DFT results

## a-SiO₂ (4.1 OH/nm²), HfI4 adsorbed, slab cell with a surface area of 1.45 nm²
r²SCAN+rVV10 results
remark: not checked against measurements; one patch of a glass that a learned potential made; the reference surface relaxed to a lower form; the slab has a lower form
E_ads of the molecule (negative = bound): -1.35 eV

## a-Si₃N₄ with 4.3 NH₂/nm² and 4.3 NH/nm², Mo(CO)6 adsorbed on a full inhibitor layer of butyltrihydroxysilane (bound by Si(nBu)(OH)3 + NH2* → SiC4H11O3* + NH3; 3.4 per nm²), slab cell with a surface area of 1.16 nm²
optB88-vdW//r²SCAN+rVV10 results
remark: not checked against measurements; one patch of a glass that a learned potential made; the slab has a lower form
E_ads of the molecule (negative = bound): -0.69 eV

## clean tungsten (110) surface, H2 adsorbed, slab cell with a surface area of 1.13 nm²
rev-vdW-DF2//r²SCAN+rVV10 results
remark: this method missed its lab check on desorption; the adsorbed molecule has a nearly broken bond
E_ads of the molecule (negative = bound): -0.42 eV

## bare Ru(0001), tetrakis(ethylmethylamido)hafnium adsorbed on a full inhibitor layer of ethanol (bound by EtOH → C2H5O* + ½ H2; 5.7 per nm²), 1.57 nm² cell
r²SCAN+rVV10 results
remark: not checked against measurements
E_ads of the molecule (negative = bound): -0.71 eV